DFT results

At the MS-PBEl level, rhombohedral GaRuSr$_2$ (space group No. 160) shows a density of states within about 0.2 eV of the Fermi level of 0.802 states/eV per atom and a mean Fermi velocity of 3.794 10⁵ m/s.
At the LDA (VWN) level, Fe2Al3 (space group P-3m1) (on the lattice of Fe2Ga3) shows a density of states within about 0.2 eV of the Fermi level of 0.843 states/eV per atom, a spin polarisation near the Fermi level of -49.50 % and a largest spin moment on one atom of 1.669 μB.
At the optB88-vdW level, hexagonal CuHf$_4$N$_2$S (space group No. 187) shows a density of states within about 0.2 eV of the Fermi level of 0.474 states/eV per atom.
According to rev-vdW-DF2, tetragonal Ag$_2$LaGeSi (space group No. 107) (+2.4% biaxial (001) strain at constant perpendicular cell length) has a density of states within about 0.2 eV of the Fermi level of 0.283 states/eV per atom.
According to HISS, hexagonal PdYP (space group No. 194) (ε$_{biax}$ = +1% in the (0001) plane) (remark: doubtful: the k-mesh, or the interpolation on it, may be too coarse) has a density of states within about 0.2 eV of the Fermi level of 0.226 states/eV per atom.
At the DFT-LDA level, cubic GaAu$_2$Ti (space group No. 225) (remark: doubtful: the average over energy may be far from the value at the Fermi level itself, and can even change the other way) shows a density of states within about 0.2 eV of the Fermi level of 0.565 states/eV per atom.
According to HSE06 hybrid DFT, ZrPdNiGa (space group F-43m) has a density of states within about 0.2 eV of the Fermi level of 0.564 states/eV per atom and a mean Fermi velocity of 4.273 10⁵ m/s.
According to DFT (PBEsol), rhombohedral hafnium indium carbide (Hf$_2$InC) (space group No. 166) has a density of states within about 0.2 eV of the Fermi level of 0.246 states/eV per atom, a mean Fermi velocity of 6.198 10⁵ m/s, a Drude plasma energy (mean over directions) of 4.132 eV, a Drude plasma energy (in the basal plane) of 4.805 eV, a Drude plasma energy (along c) of 2.243 eV and a resistivity times mean free path, ρλ (mean over directions) of 19.83 10⁻¹⁶ Ω m².
At the DFT (PBEsol) level, Ca2HfZrSbP3 (space group Pm) (at 2 GPa) shows a density of states within about 0.2 eV of the Fermi level of 0.199 states/eV per atom.
At the r2SCAN meta-GGA level, hexagonal Al$_5$CuRh$_4$ (space group No. 187) (in the Ag$_4$CuAl$_5$ lattice) shows a density of states within about 0.2 eV of the Fermi level of 0.628 states/eV per atom.
At the optB88-vdW level, orthorhombic Ta$_3$TiSi$_2$ (space group No. 42) (ε$_{biax}$ = +1% in the (001) plane) shows a density of states within about 0.2 eV of the Fermi level of 0.632 states/eV per atom.
According to DFT (PBEsol), orthorhombic ScZrY$_2$P$_2$ (space group No. 71) (ε$_{biax}$ = +0.8% in the (001) plane) has a density of states within about 0.2 eV of the Fermi level of 1.090 states/eV per atom, an energy relative to the unstrained cell of 1.579 meV/atom and a mean in-plane stress, positive in tension of 1.484 GPa.